DFT results

HISS+SOC gives CsRbLiInH6 in P3m1 (+1.6% biaxial strain in the (0001) plane) a calculated band gap of 2.92 eV.